Calculated properties

reaction 2 Ru(dmbd)(CO)3(g) + 9 SiH2Cl2(g) → Ru2Si3(s) + 6 SiHCl3(g) + 4 CH3CCH(g) + 6 CO(g) + 8 H2(g), dmbd: 2,3-dimethylbutadiene by rev-vdW-DF2 (remark: this method missed its lab check, putting depositions too far uphill) → ΔE_elec of reaction 9.64 eV, Gibbs free energy of reaction at 200 °C and 1 bar partial pressure of each gas 0.09 eV, Gibbs free energy of reaction at 300 °C and 1 bar partial pressure of each gas -1.62 eV, Gibbs free energy of reaction at 400 °C and 1 bar partial pressure of each gas -3.34 eV
reaction Mo(acac)* → Mo* + acac* on Mo(111), acac: acetylacetonate by r2SCAN+rVV10//rev-vdW-DF2 (remark: this method puts whole depositions too far uphill) → reaction energy relative to isolated adsorbed species, without coadsorbate interactions -0.05 eV
homogeneous gas reaction RuOF4 + H2 → RuH(OH)F4 (addition route) by ωB97M-V//ωB97X-D3(BJ) (remark: not checked against measurements; spin-contaminated) → activation enthalpy at 298 K relative to the separated reactants on the singlet surface 211.2 kJ/mol
the gas-phase dissociative electron attachment e⁻ + WO2(NMe2) → WO2 + NMe2⁻ by CCSD(T)//ωB97X-D3(BJ) (remark: not checked against measurements) → thermochemical onset at 0 K 3.78 eV
Si(111), with one H on each top Si atom, band of the Si-H stretch of SiH bonded to three Si (the higher in wavenumber of 2 such; 3 modes per cell) at the reacting site after the step Si-H* + SiMe3(NMe2) → Si-SiMe3* + HNMe2, 1.2 nm² cell by DFT-PBEsol (remark: not checked against measurements; the product may have lower forms) → infrared intensity per cell for polarization perpendicular to the surface 21 km/mol
two-atom system of uncharged S and Zn in free space, lowest electronic state found, relative to the separate atoms by scalar-relativistic Hartree-Fock (remark: not checked against measurements) → pair potential V(r) at r = 0.2 Å 9096.6 eV, pair potential V(r) at r = 0.25 Å 5681.4 eV, pair potential V(r) at r = 0.3 Å 3687.7 eV, pair potential V(r) at r = 0.35 Å 2472.8 eV, pair potential V(r) at r = 0.4 Å 1725.7 eV, pair potential V(r) at r = 0.45 Å 1251.4 eV
HCl adsorbate on a clean amorphous Al2O3 substrate, coverage 0.90 per nm², intact by r2SCAN+rVV10 (remark: one small patch, and a learned potential made the glass; at best metastable, as a reacted form is lower in r2SCAN+rVV10) → total Bader charge summed over the adsorbate atoms, net of nuclear charge 0.00 e, ΔE_vac on adsorption -0.05 eV
wurtzite AlN (space group P63mc), N on Al's site, net spin 0 μB at charge 0 and 1 μB at charge -1, in a metastable form at charge 0 by HISS (remark: this method missed its lab check) → charge-state transition level (-1/0) referenced to the VBM 2.76 eV, charge-state transition level (-1/0) under the CBM 3.86 eV
silver adatom on platinum (111), unreacted with the surface by DFT-PBEsol (remark: the same calculation in r2SCAN+rVV10 missed its lab check) → energy required to remove the adatom from the surface to vacuum as a free atom 2.89 eV
amorphous In-Ga-Zn oxide (In:Ga:Zn = 1:3:6), O atom (neighbours Ga at 1.85 Å (which has 3 O), Zn at 2.02 Å (4 O), In at 2.18 Å (6 O); 3.07 Å from the defect) at an O vacancy (charge +1; the missing O was bonded to 1 In, 1 Ga and 2 Zn; nearest metals Ga at 1.9 Å, Zn at 2.0 Å, Zn at 2.3 Å, In at 2.8 Å and Ga at 3.5 Å) by HSE06 on r2SCAN geometries (remark: not checked against measurements; a learned potential made the glass; this form is never the stable one in HSE06) → ¹⁷O Fermi contact term -40.1 MHz, smallest-magnitude principal value of the ¹⁷O hyperfine tensor -23.0 MHz, intermediate-magnitude ¹⁷O A-tensor principal component -23.2 MHz, ¹⁷O hyperfine principal value (largest in magnitude) -74.0 MHz
B substituting for Si at the (112)[1-10] symmetric tilt grain boundary in C11b MoSi2, 1.22 solute atoms per nm² by DFT-r2SCAN → shortest B–Si interatomic distance 2.08 Å, shortest B–Mo interatomic distance 2.25 Å, q_Bader(B solute) -0.97 e, dilation normal to the GB plane relative to the clean GB -0.11 Å
In-Ga-Zn oxide (amorphous, 1:2:1 metal atomic ratio), O atom (neighbours Ga at 1.85 Å (which has 4 O), Ga at 1.87 Å (4 O), Zn at 1.99 Å (3 O); 2.55 Å from the defect) at an O vacancy (charge 0; the missing O was bonded to 1 In, 2 Ga and 1 Zn; nearest metals In at 1.4 Å, Ga at 1.8 Å, Zn at 2.5 Å, Ga at 2.5 Å and Ga at 3.5 Å) by r2SCAN with a full core hole (remark: such values missed their lab check; a learned potential made the glass) → E_onset(with defect) − E_onset(without defect) for the same atom's O K-edge absorption -0.06 eV, O K-edge XANES centroid shift (same atom, with defect minus without) 0.03 eV
lone nickel adatom on suspended monolayer 1H-WSe2 with a tungsten monovacancy by RPBE on r2SCAN+rVV10 geometries (remark: the same calculation in r2SCAN+rVV10 missed its lab check; the saddle is unconfirmed) → saddle-point energy for passing through, measured from the free-atom limit -5.55 eV, ΔETS for passing through the sheet (ref. adatom on pristine sheet) -3.54 eV
the gas-phase dissociative electron attachment e⁻ + InH2Br → InHBr + H⁻ by r2SCAN-D4//ωB97X-D3(BJ) (remark: not checked against measurements) → thermochemical onset at 0 K 2.09 eV
near-surface diffusion of H deeper into Al/Rh-terminated RhAl(110), 1.3 H atoms/nm², from its most stable site up to 2.15 Å deep to that 2.15 to 4.3 Å deep by r2SCAN+rVV10 on rescaled rev-vdW-DF2 geometries (remark: not checked against measurements) → overall activation barrier Ea (not ZPE-corrected) 0.63 eV
non-crystalline Zn2SiO4, reaction Si-O + HF → Si-F + H-O of one molecule with one Si-O bond, at one 1.64 Å bond picked for a low transition state, with the attacked Si bonded to 4 O, and the leaving O to 1 Si and 2 Zn at angles of 108° and 125° to the bond by r2SCAN+rVV10 (remark: this method missed its lab check on reaction energies; a learned potential made the glass; other bonds change too; the search is unsure in glasses with a metal; includes a lasting rearrangement of the glass) → reaction free energy ΔG (T = 25 °C, p = 1 bar for each gas) -0.06 eV, reaction free energy ΔG (T = 400 °C, p = 1 bar for each gas) 0.52 eV, reaction free energy ΔG (T = 900 °C, p = 1 bar for each gas) 1.27 eV